Relaxed structures from a DFT study of an O vacancy near the interface of Al2SiO5 on GaN(0001)

They can include metastable forms and reference structures, such as a clean host or a free molecule. Learned potentials proposed many of the starting structures, and made any amorphous part.

A periodic cell (Al30Ga75H4N75O75Si15, charge +2), relaxed in HSE06:
274
Lattice="11.4785 0 0 -0.4415 11.47 0 0.5053 -0.5656 23.5528" pbc="T T T"
N 0.49 1.645 0.026
N 2.719 3.934 0.035
N 10.308 7.852 0.047
N 7.261 8.561 0.047
N 8.093 5.528 0.051
N 9.415 10.851 0.085
Ga 5.403 1.425 0.491
Ga 7.597 3.708 0.477
Ga 4.519 4.48 0.533
Ga 3.674 7.509 0.507
Ga 8.511 0.692 0.568
Ga 10.694 2.985 0.611
Ga 1.438 5.283 0.628
Ga 9.894 6.008 0.607
Ga 6.728 6.792 0.628
Ga 0.608 8.332 0.645
Ga 5.887 9.778 0.61
Ga 2.86 10.527 0.584
Ga 2.26 2.166 0.666
Ga 8.96 9.063 0.728
Ga -0.29 11.355 0.694
N 5.42 1.435 2.449
N 7.603 3.716 2.445
N 8.504 0.672 2.508
N 4.543 4.467 2.487
N 3.649 7.539 2.494
N 5.871 9.847 2.547
N 2.795 10.594 2.534
N 2.316 2.177 2.581
N 10.702 2.965 2.554
N 1.459 5.278 2.562
N 9.845 6.027 2.554
N 6.743 6.787 2.568
N 0.589 8.319 2.571
N 8.968 9.082 2.636
N -0.312 11.36 2.609
Ga 6.735 0.164 3.167
Ga 3.663 0.907 3.18
Ga 0.547 1.687 3.224
Ga 8.928 2.463 3.163
Ga 5.858 3.211 3.151
Ga 2.779 3.977 3.175
Ga 11.164 4.753 3.194
Ga 8.066 5.503 3.164
Ga 4.97 6.265 3.158
Ga 1.914 7.05 3.219
Ga 10.3 7.801 3.229
Ga 7.184 8.566 3.218
Ga 4.105 9.312 3.186
Ga 1.035 10.1 3.226
Ga 9.389 10.875 3.228
N 6.736 0.169 5.117
N 3.652 0.922 5.129
N 8.94 2.467 5.112
N 5.854 3.227 5.102
N 2.773 3.985 5.127
N 11.167 4.756 5.137
N 8.066 5.513 5.12
N 4.969 6.279 5.113
N 4.095 9.333 5.139
N 0.561 1.693 5.164
N 1.899 7.056 5.162
N 10.292 7.817 5.17
N 7.18 8.577 5.158
N 1.015 10.112 5.166
N 9.391 10.88 5.163
Ga 0.125 -0.093 5.808
Ga 8.502 0.684 5.767
Ga 5.411 1.447 5.758
Ga 2.334 2.206 5.786
Ga 10.712 2.975 5.763
Ga 7.616 3.735 5.762
Ga 4.532 4.508 5.77
Ga 1.456 5.266 5.778
Ga 9.835 6.027 5.77
Ga 6.73 6.788 5.771
Ga 3.67 7.554 5.804
Ga 0.58 8.333 5.816
Ga 8.947 9.087 5.793
Ga 5.853 9.851 5.789
Ga 2.781 10.608 5.806
N 8.507 0.691 7.711
N 5.396 1.462 7.699
N 10.72 2.983 7.71
N 7.613 3.74 7.717
N 4.523 4.527 7.725
N 1.456 5.279 7.727
N 9.838 6.035 7.718
N 6.725 6.8 7.726
N 8.945 9.091 7.741
N 5.849 9.858 7.743
N 11.595 -0.088 7.765
N 2.328 2.215 7.752
N 3.674 7.559 7.755
N 0.583 8.355 7.767
N 2.774 10.614 7.766
Ga 6.727 0.193 8.319
Ga 8.961 2.474 8.329
Ga 5.827 3.243 8.338
Ga 11.173 4.764 8.339
Ga 8.06 5.54 8.324
Ga 3.654 0.927 8.381
Ga 0.549 1.706 8.363
Ga 2.771 4.012 8.381
Ga 4.981 6.289 8.435
Ga 1.907 7.063 8.382
Ga 10.286 7.826 8.355
Ga 7.179 8.578 8.385
Ga 4.091 9.332 8.431
Ga 1.013 10.14 8.443
Ga 9.371 10.876 8.377
N 6.711 0.23 10.242
N 3.643 0.932 10.345
N 0.53 1.717 10.329
N 8.977 2.495 10.289
N 5.806 3.259 10.288
N 11.19 4.769 10.298
N 8.068 5.543 10.274
N 1.906 7.076 10.318
N 10.303 7.816 10.297
N 7.175 8.573 10.341
N 9.334 10.89 10.335
N 2.759 4.024 10.361
N 4.992 6.279 10.425
N 4.088 9.318 10.393
N 1 10.185 10.449
Ga 7.598 3.748 10.769
Ga 9.844 6.041 10.832
Ga 8.45 0.719 10.88
Ga 5.399 1.461 10.913
Ga 2.306 2.218 10.875
Ga 10.722 3.016 10.943
Ga 1.454 5.326 10.947
Ga 0.578 8.347 10.923
Ga 5.865 9.895 10.912
Ga 11.51 -0.048 10.981
Ga 4.514 4.516 11.043
Ga 6.765 6.804 11.005
Ga 8.949 9.069 11.005
Ga 3.646 7.544 11.115
Ga 2.824 10.621 11.09
H 9.166 8.965 12.517
O 7.539 3.708 12.639
O 6.08 10.38 12.614
O 2.254 2.098 12.75
O 9.777 5.597 12.681
O 0.838 8.276 12.741
O 11.11 0.385 12.825
O 8.324 1.052 12.751
O 5.426 1.811 12.788
O 11.122 3.181 12.871
O 4.197 4.21 12.942
O 1.204 5.502 12.867
O 7.105 6.529 12.853
O 3.52 7.142 12.887
O 3.328 10.669 12.87
Al 8.169 5.199 13.327
Al 7.078 2.158 13.403
Al 0.609 1.783 13.487
Al 11.176 4.86 13.45
Al 3.873 2.317 13.593
Al 9.515 0.161 13.738
Al 2.176 6.676 13.824
Si 6.437 10.055 14.113
O 8.124 10.143 14.149
Si 0.539 8.922 14.176
O 1.368 10.289 14.41
Si 2.877 10.915 14.373
Si 4.342 4.836 14.473
Al 6.589 7.116 14.523
O 5.836 8.648 14.573
O 10.523 9.109 14.611
O 3.503 1.016 14.759
O 8.522 4.701 14.943
O 5.619 5.674 14.859
O 1.161 7.609 15.048
O 7.11 2.441 15.084
O 4.176 3.306 15.149
O 2.978 5.531 15.13
O 6.439 -0.313 15.196
O 9.753 0.976 15.191
O 0.811 1.771 15.162
O 11.059 5.392 15.208
O 8.147 7.459 15.226
Al 8.933 8.98 15.266
O 3.506 10.326 15.829
Si 9.641 4.954 15.993
Al 0.114 6.814 16.365
Al 1.037 0.924 16.578
Al 9.551 1.766 16.615
Al 3.71 2.281 16.62
Si 6.696 2.401 16.59
Al 5.084 11.054 16.64
O 10.046 3.508 16.736
O 8.84 9.955 16.718
O 0.702 10.657 16.847
O 5.37 1.442 16.892
O 1.615 3.595 16.977
Al 2.732 4.999 16.995
O 9.636 6.117 17.093
O 2.658 1.006 17.312
O 11.045 8.199 17.255
Al 2.537 10.638 17.346
O 7.944 1.625 17.424
O 6.56 3.754 17.408
O 1.404 6.208 17.408
Al 11.593 3.369 17.714
O 11.109 1.449 17.781
O 3.942 3.719 17.766
O 3.798 6.513 17.774
O 6.604 6.728 17.822
Si 0.255 9.463 17.87
O 6.445 10.236 17.951
Si 8.079 9.868 18.092
O 1.876 9.052 18.15
O 4.082 10.713 18.19
Al 8.333 6.721 18.266
Al 2.316 7.328 18.465
Si 5.222 6.738 18.597
Al 5.441 3.823 18.736
O 8.326 8.443 18.795
O 8.937 -0.149 18.93
O 11.017 10.222 19.064
Al 10.646 0.232 19.234
O 11.168 4.138 19.187
Al 5.208 9.865 19.176
Al 7.817 1.438 19.255
O 8.713 5.347 19.389
O 4.851 8.166 19.379
O 5.298 5.413 19.598
O 9.069 2.595 19.667
O 6.36 2.432 19.787
Si 9.662 4.157 19.8
O 2.071 7.045 20.105
O 10.788 0.918 20.866
O 5.623 10.334 20.855
O 7.897 0.906 21.088
O 4.482 2.991 21.104
O 1.788 -0.377 21.231
O 1.377 2.591 21.294
O 2.242 4.764 21.281
O 9.422 7.359 21.275
O 6.364 7.475 21.32
O 3.076 9.186 21.308
Si 6.067 2.973 21.427
O 10.088 3.795 21.382
O 6.765 4.409 21.399
O 0.231 6.025 21.447
O 0.323 8.643 21.424
O 8.113 9.82 21.393
Al 9.476 1.994 21.478
Al 5.688 5.823 21.505
Si 2.425 6.361 21.509
O 4.065 6.654 21.513
Al 4.665 8.397 21.515
Al 0.407 4.253 21.603
Al 0.889 0.98 21.725
Al 7.945 8.114 21.716
Si 6.973 10.885 21.667
Al 2.946 3.273 21.766
Si 10.899 7.349 21.843
Si 1.606 9.604 21.775
H 4.052 0.29 22.532
H 8.589 4.996 22.587
H 9.895 10.214 22.621
N 6.325 2.569 23.183
N 7.227 -0.432 23.396
N 9.445 1.881 23.372
N 2.334 6.516 23.359
N 4.688 8.723 23.447
N 4.117 0.334 23.549
N 11.71 4.164 23.524
N 5.519 5.663 23.48
N 1.559 9.559 23.55

A periodic cell (Al30Ga75H4N75O75Si15, charge +1, net moment 1 μB), relaxed in HSE06:
274
Lattice="11.4785 0 0 -0.4415 11.47 0 0.5053 -0.5656 23.5528" pbc="T T T"
N 3.622 0.855 0.034
N 0.495 1.61 0.034
N 2.736 3.893 0.046
N 10.333 7.807 0.044
N 1.059 10.083 0.015
N 8.109 5.484 0.07
N 7.274 8.521 0.06
N 9.409 10.814 0.064
Ga 8.488 0.66 0.517
Ga 5.406 1.42 0.54
Ga 7.584 3.67 0.549
Ga 4.559 4.403 0.543
Ga 3.676 7.423 0.545
Ga 10.706 2.945 0.632
Ga 1.453 5.219 0.621
Ga 9.91 5.959 0.599
Ga 6.736 6.745 0.635
Ga 5.88 9.714 0.647
Ga 2.866 10.487 0.604
Ga 2.271 2.129 0.671
Ga 0.632 8.283 0.651
Ga 8.976 9.023 0.721
Ga -0.292 11.32 0.689
N 8.501 0.635 2.489
N 5.421 1.395 2.502
N 7.616 3.689 2.51
N 4.543 4.432 2.523
N 3.651 7.491 2.531
N 2.319 2.141 2.595
N 10.712 2.931 2.575
N 1.458 5.238 2.566
N 9.854 5.993 2.555
N 6.751 6.75 2.583
N 0.597 8.281 2.579
N 8.978 9.046 2.634
N 5.876 9.806 2.577
N 2.795 10.557 2.558
N -0.313 11.325 2.609
Ga 6.742 0.129 3.176
Ga 3.664 0.872 3.196
Ga 0.554 1.651 3.228
Ga 8.934 2.421 3.168
Ga 5.858 3.179 3.174
Ga 2.783 3.943 3.182
Ga 11.17 4.72 3.201
Ga 8.078 5.473 3.181
Ga 4.977 6.221 3.172
Ga 1.914 7.006 3.229
Ga 10.307 7.766 3.227
Ga 7.195 8.527 3.224
Ga 4.103 9.27 3.197
Ga 1.034 10.065 3.228
Ga 9.386 10.845 3.217
N 6.74 0.14 5.131
N 3.648 0.892 5.148
N 8.944 2.434 5.122
N 5.855 3.2 5.128
N 2.771 3.958 5.141
N 11.167 4.731 5.147
N 8.072 5.491 5.139
N 4.974 6.252 5.131
N 0.561 1.662 5.172
N 1.897 7.027 5.174
N 10.293 7.79 5.173
N 7.186 8.548 5.167
N 4.094 9.304 5.154
N 1.012 10.082 5.172
N 9.391 10.852 5.16
Ga 11.601 -0.122 5.809
Ga 8.505 0.655 5.77
Ga 5.41 1.419 5.76
Ga 2.332 2.179 5.793
Ga 10.713 2.947 5.764
Ga 7.62 3.709 5.764
Ga 4.531 4.483 5.777
Ga 1.456 5.238 5.785
Ga 9.838 6.003 5.779
Ga 6.732 6.762 5.78
Ga 3.67 7.523 5.809
Ga 0.579 8.305 5.82
Ga 8.951 9.062 5.793
Ga 5.856 9.822 5.789
Ga 2.778 10.579 5.811
N 8.508 0.67 7.713
N 5.389 1.441 7.702
N 10.719 2.966 7.712
N 7.613 3.723 7.722
N 4.52 4.512 7.733
N 1.453 5.262 7.735
N 9.838 6.019 7.729
N 6.722 6.782 7.735
N 8.944 9.073 7.744
N 5.849 9.837 7.744
N 11.592 -0.11 7.768
N 2.323 2.196 7.76
N 3.67 7.535 7.762
N 0.578 8.335 7.774
N 2.766 10.59 7.771
Ga 6.725 0.175 8.308
Ga 8.96 2.455 8.326
Ga 5.823 3.225 8.332
Ga 11.172 4.745 8.343
Ga 8.058 5.525 8.327
Ga 3.647 0.905 8.379
Ga 0.543 1.685 8.363
Ga 2.769 3.995 8.382
Ga 4.98 6.271 8.444
Ga 1.903 7.045 8.389
Ga 10.283 7.81 8.364
Ga 7.179 8.559 8.388
Ga 4.09 9.31 8.423
Ga 1.006 10.118 8.45
Ga 9.369 10.856 8.382
N 6.702 0.224 10.223
N 3.628 0.913 10.342
N 0.518 1.703 10.326
N 8.972 2.485 10.282
N 5.8 3.25 10.278
N 11.188 4.759 10.299
N 8.062 5.538 10.277
N 1.9 7.067 10.324
N 10.294 7.809 10.307
N 7.173 8.562 10.342
N 9.327 10.879 10.339
N 2.757 4.014 10.357
N 4.993 6.27 10.438
N 4.087 9.302 10.378
N 0.986 10.167 10.46
Ga 7.593 3.74 10.752
Ga 9.841 6.031 10.831
Ga 8.438 0.708 10.873
Ga 5.384 1.45 10.893
Ga 2.296 2.208 10.862
Ga 10.714 3.007 10.941
Ga 0.569 8.331 10.94
Ga 5.859 9.888 10.895
Ga 11.499 -0.056 10.993
Ga 4.511 4.505 11.045
Ga 1.455 5.314 10.952
Ga 6.765 6.801 11.021
Ga 8.94 9.062 11.02
Ga 3.642 7.538 11.12
Ga 2.817 10.597 11.08
H 9.145 8.975 12.535
O 7.521 3.721 12.618
O 6.123 10.418 12.572
O 8.311 1.075 12.73
O 2.224 2.13 12.726
O 9.775 5.593 12.676
O 11.088 0.399 12.832
O 5.39 1.82 12.755
O 0.787 8.23 12.768
O 3.321 10.533 12.849
O 11.102 3.187 12.86
O 4.186 4.226 12.937
O 1.212 5.496 12.866
O 7.136 6.56 12.876
O 3.492 7.157 12.889
Al 8.163 5.196 13.316
Al 7.041 2.162 13.357
Al 11.18 4.863 13.442
Al 0.597 1.799 13.482
Al 3.841 2.322 13.59
Al 9.488 0.218 13.756
Al 2.139 6.713 13.827
Si 6.415 10.083 14.084
Si 0.493 8.919 14.192
O 8.106 10.195 14.181
Si 2.843 10.879 14.326
O 1.307 10.302 14.36
Si 4.318 4.857 14.468
Al 6.582 7.144 14.547
O 5.807 8.667 14.494
O 3.461 0.971 14.648
O 10.482 9.083 14.652
O 5.603 5.693 14.838
O 8.521 4.769 14.947
O 7.073 2.463 15.014
O 6.37 -0.274 15.129
O 4.097 3.325 15.137
O 2.98 5.595 15.139
O 1.135 7.638 15.084
O 9.745 1.069 15.186
O 0.809 1.824 15.155
O 11.091 5.405 15.184
Al 8.899 9.063 15.338
O 8.074 7.561 15.355
O 3.453 10.32 15.797
Si 9.676 4.99 15.967
Al 11.549 6.869 16.421
Al 0.995 0.915 16.54
Si 6.642 2.457 16.517
Al 5.472 -0.339 16.585
Al 9.507 1.83 16.633
Al 3.601 2.439 16.703
O 10.081 3.56 16.712
O 5.291 1.532 16.824
O 8.887 10.102 16.757
O 0.683 10.66 16.822
O 1.713 3.624 16.951
Al 2.759 5.116 16.996
O 9.712 6.194 17.036
O 6.558 3.884 17.207
O 2.616 1.05 17.277
Al 2.509 10.675 17.319
O 7.871 1.668 17.356
O 1.42 6.276 17.424
O 11.046 8.249 17.359
O 11.117 1.493 17.74
Al 11.655 3.384 17.658
O 3.972 3.896 17.754
O 3.83 6.699 17.833
O 6.423 10.237 17.83
O 6.621 6.801 17.871
Si 0.22 9.549 17.935
Si 8.049 9.97 18.095
O 4.057 10.767 18.125
Al 8.369 6.807 18.233
O 1.842 9.141 18.239
Al 2.3 7.409 18.506
Al 5.544 3.98 18.613
Si 5.256 6.863 18.68
O 8.354 8.529 18.758
O 8.835 -0.043 18.992
O 11.278 4.192 19.132
Al 5.227 10.028 19.138
O 10.968 10.382 19.068
Al 10.548 0.38 19.245
Al 7.744 1.622 19.238
O 8.8 5.394 19.304
O 9.196 2.642 19.354
O 6.275 2.615 19.533
O 4.964 8.308 19.506
O 5.323 5.477 19.602
Si 9.736 4.167 19.676
O 2.129 7.031 20.135
O 6.211 -0.406 20.463
O 10.714 0.989 20.915
O 7.711 1.709 21.174
O 1.75 -0.417 21.254
O 1.445 2.534 21.282
O 4.635 2.573 21.315
O 10.109 3.805 21.286
O 2.355 4.676 21.269
O 6.428 7.325 21.344
O 9.48 7.358 21.272
Si 6.286 2.753 21.396
O 6.751 4.301 21.419
O 0.381 8.593 21.416
O 3.14 9.207 21.361
O 7.96 9.77 21.351
Al 5.714 5.713 21.53
O 0.331 5.981 21.465
Si 2.449 6.285 21.52
O 4.092 6.597 21.543
Al 9.433 2.114 21.564
Al 0.479 4.185 21.574
Al 4.699 8.309 21.576
Al 0.862 0.957 21.73
Al 7.965 8.048 21.722
Si 6.572 10.456 21.739
Al 3.083 3.152 21.751
Si 10.958 7.304 21.844
Si 1.641 9.579 21.793
H 4.095 0.294 22.567
H 8.573 4.924 22.605
H 9.908 10.177 22.6
N 6.366 2.563 23.345
N 7.182 -0.469 23.402
N 9.467 1.875 23.433
N 2.348 6.452 23.373
N 11.719 4.112 23.502
N 5.528 5.606 23.516
N 4.671 8.637 23.53

A periodic cell (Al30Ga75H4N75O75Si15), relaxed in HSE06:
274
Lattice="11.4785 0 0 -0.4415 11.47 0 0.5053 -0.5656 23.5528" pbc="T T T"
N 10.321 7.851 0.047
N 1.046 10.145 0.029
N 3.6 0.932 0.053
N 0.483 1.669 0.056
N 2.71 3.967 0.096
N 8.092 5.548 0.075
N 7.267 8.606 0.06
N 9.403 10.869 0.072
Ga 8.45 0.702 0.487
Ga 5.402 1.479 0.524
Ga 7.583 3.727 0.55
Ga 3.67 7.538 0.537
Ga 10.686 2.997 0.639
Ga 4.529 4.505 0.584
Ga 1.428 5.294 0.628
Ga 9.893 6.014 0.6
Ga 6.723 6.828 0.629
Ga 0.617 8.344 0.641
Ga 5.877 9.831 0.606
Ga 2.855 10.562 0.608
Ga 2.255 2.196 0.698
Ga 8.97 9.078 0.72
Ga -0.306 11.378 0.701
N 8.484 0.681 2.483
N 5.408 1.445 2.503
N 7.609 3.737 2.517
N 3.632 7.557 2.536
N 2.303 2.193 2.621
N 10.698 2.977 2.587
N 4.524 4.495 2.555
N 1.437 5.295 2.579
N 9.84 6.04 2.562
N 6.74 6.807 2.586
N 0.582 8.334 2.578
N 8.969 9.096 2.638
N 5.866 9.87 2.563
N 2.777 10.617 2.569
N -0.328 11.376 2.623
Ga 6.731 0.184 3.178
Ga 3.655 0.926 3.206
Ga 0.537 1.698 3.245
Ga 8.92 2.461 3.17
Ga 5.846 3.228 3.17
Ga 2.762 3.998 3.194
Ga 11.152 4.765 3.208
Ga 8.062 5.522 3.179
Ga 4.962 6.285 3.17
Ga 1.899 7.061 3.228
Ga 10.295 7.814 3.226
Ga 7.179 8.587 3.212
Ga 4.095 9.334 3.187
Ga 1.019 10.115 3.233
Ga 9.367 10.896 3.219
N 6.73 0.182 5.141
N 8.932 2.462 5.13
N 5.843 3.231 5.129
N 8.06 5.522 5.139
N 4.957 6.288 5.131
N 3.639 0.931 5.164
N 0.545 1.694 5.193
N 2.752 3.99 5.154
N 11.152 4.758 5.156
N 1.878 7.061 5.176
N 10.281 7.827 5.175
N 7.171 8.59 5.165
N 4.08 9.348 5.151
N 0.997 10.12 5.183
N 9.376 10.89 5.168
Ga 11.582 -0.091 5.826
Ga 8.493 0.689 5.792
Ga 5.401 1.455 5.779
Ga 2.317 2.21 5.808
Ga 10.694 2.977 5.784
Ga 7.608 3.736 5.765
Ga 4.519 4.51 5.771
Ga 1.439 5.271 5.79
Ga 9.827 6.036 5.774
Ga 6.719 6.796 5.765
Ga 3.652 7.564 5.793
Ga 0.566 8.341 5.824
Ga 8.939 9.099 5.792
Ga 5.84 9.865 5.787
Ga 2.763 10.618 5.819
N 8.5 0.689 7.744
N 5.385 1.463 7.728
N 10.698 2.978 7.737
N 7.604 3.733 7.721
N 4.505 4.511 7.725
N 1.437 5.275 7.74
N 9.834 6.039 7.719
N 6.708 6.794 7.716
N 3.648 7.56 7.74
N 8.937 9.095 7.747
N 5.83 9.869 7.742
N 11.569 -0.095 7.793
N 2.306 2.205 7.78
N 0.572 8.357 7.779
N 2.748 10.616 7.785
Ga 6.719 0.198 8.342
Ga 8.055 5.533 8.307
Ga 7.159 8.578 8.35
Ga 3.642 0.924 8.404
Ga 0.523 1.698 8.389
Ga 8.937 2.474 8.374
Ga 5.825 3.249 8.36
Ga 2.754 4.006 8.387
Ga 11.154 4.761 8.354
Ga 4.948 6.28 8.397
Ga 1.892 7.057 8.387
Ga 10.278 7.825 8.362
Ga 4.071 9.325 8.415
Ga 9.351 10.87 8.422
Ga 0.989 10.137 8.468
N 8.072 5.548 10.235
N 6.707 0.23 10.268
N 8.945 2.493 10.337
N 5.812 3.268 10.309
N 11.165 4.758 10.307
N 1.894 7.053 10.322
N 10.306 7.815 10.303
N 7.141 8.566 10.287
N 3.635 0.919 10.376
N 0.498 1.694 10.357
N 2.737 4.007 10.358
N 4.939 6.258 10.359
N 4.065 9.296 10.367
N 9.303 10.863 10.403
N 0.97 10.171 10.487
Ga 5.399 1.47 10.935
Ga 2.282 2.207 10.879
Ga 7.595 3.796 10.855
Ga 9.828 6.042 10.851
Ga 6.718 6.78 10.885
Ga 0.582 8.321 10.944
Ga 5.841 9.88 10.873
Ga 11.477 -0.059 11.049
Ga 8.433 0.719 10.966
Ga 10.696 3.01 10.974
Ga 4.495 4.508 11.04
Ga 1.428 5.3 10.96
Ga 8.903 9.022 10.994
Ga 3.637 7.521 11.106
Ga 2.81 10.592 11.091
H 8.993 8.667 12.482
O 6 10.306 12.59
O 2.215 2.11 12.741
O 7.561 3.84 12.705
O 9.787 5.684 12.701
O 6.846 6.425 12.678
O 8.325 1.096 12.839
O 5.44 1.835 12.796
O 0.965 8.165 12.761
O 11.062 0.394 12.905
O 11.09 3.17 12.883
O 4.144 4.172 12.918
O 1.174 5.454 12.866
O 3.556 7.073 12.886
O 3.275 10.438 12.86
Al 7.093 2.277 13.423
Al 0.601 1.791 13.509
Al 11.126 4.84 13.493
Al 8.187 5.443 13.502
Al 3.847 2.26 13.596
Al 2.132 6.675 13.776
Al 9.484 0.209 13.903
O 8.126 10.112 14.016
Si 6.442 10.082 14.079
Si 0.535 8.817 14.179
Al 6.347 7.053 14.28
Si 2.836 10.807 14.342
Si 4.257 4.78 14.446
O 10.476 8.876 14.441
O 1.301 10.213 14.418
O 3.432 0.901 14.615
O 8.118 7.05 14.629
O 5.952 8.66 14.642
O 5.543 5.613 14.834
O 8.758 4.494 14.871
Al 8.823 8.651 14.851
O 6.437 -0.258 15.107
O 7.087 2.42 15.097
O 4.052 3.268 15.135
O 2.94 5.536 15.114
O 1.138 7.545 15.087
O 0.758 1.727 15.184
O 11.19 5.247 15.28
O 9.691 0.768 15.492
O 3.516 10.283 15.797
Si 9.753 4.76 16.035
Al 0.102 6.748 16.446
O 8.691 9.294 16.416
Al 5.551 -0.346 16.572
Al 1.024 0.806 16.555
Si 6.631 2.442 16.587
Al 3.574 2.425 16.749
O 5.254 1.533 16.818
O 10.081 3.361 16.846
O 0.741 10.561 16.862
Al 9.442 1.387 17.037
O 1.763 3.509 16.963
Al 2.761 5.049 16.964
O 9.688 6.103 16.974
O 6.574 3.889 17.238
O 2.655 0.973 17.276
O 1.473 6.19 17.45
O 11.16 8.133 17.417
Al 2.62 10.629 17.35
O 7.706 1.578 17.539
Al 11.695 3.219 17.679
O 6.544 10.136 17.7
O 3.985 3.915 17.753
O 3.904 6.699 17.771
O 6.706 6.787 17.803
Si 8.154 9.71 17.822
O 11.286 1.377 17.869
Si 0.37 9.422 17.975
O 4.191 10.775 18.136
O 2.002 9.065 18.206
O 9.306 -0.255 18.293
Al 8.436 6.721 18.263
Al 2.393 7.339 18.495
Al 5.542 4.086 18.618
Si 5.329 6.926 18.604
O 8.451 8.448 18.795
O 11.289 4.057 19.138
Al 5.455 10.083 19.109
O 11.208 10.2 19.195
Al 10.728 0.161 19.261
O 8.826 5.282 19.287
Al 7.466 1.641 19.415
O 9.121 2.493 19.417
O 5.044 8.364 19.388
O 6.163 2.789 19.639
O 5.361 5.585 19.591
Si 9.739 4.034 19.653
O 6.773 -0.033 20.041
O 2.114 7.018 20.126
O 10.693 0.902 20.905
O 1.74 -0.36 21.291
O 7.638 1.902 21.304
O 1.422 2.59 21.312
O 10.108 3.753 21.274
O 2.38 4.745 21.311
O 9.456 7.418 21.277
O 3.095 9.242 21.344
O 7.989 9.887 21.338
O 4.602 2.573 21.437
O 0.22 5.979 21.424
O 6.442 7.454 21.35
O 0.383 8.606 21.448
Al 9.411 2.093 21.538
Si 6.23 2.893 21.518
O 6.687 4.436 21.502
Al 5.707 5.868 21.542
Si 2.527 6.359 21.526
O 4.124 6.756 21.534
Al 4.755 8.536 21.536
Si 6.523 10.558 21.542
Al 0.449 4.228 21.576
Al 7.975 8.173 21.711
Al 0.839 1.005 21.754
Al 3.058 3.208 21.806
Si 10.933 7.324 21.838
Si 1.619 9.622 21.803
H 4.061 0.375 22.588
H 8.553 4.987 22.61
H 9.901 10.232 22.608
N 7.161 -0.384 23.315
N 9.462 1.916 23.43
N 6.331 2.671 23.421
N 2.343 6.521 23.364
N 11.701 4.167 23.513
N 5.5 5.707 23.542
N 4.664 8.739 23.526
